formula  symmetry  functional  computed VBM–CBM gap [eV]
CLiNS  Pnma, orthorhombic  HSE  4.68